{"compound": "ordered AlAs0.75Sb0.25(010) surface", "space_group": "Cm", "system": "d_slab = 6.2 Å", "method": "PBE", "ionization energy [eV]": 5.21}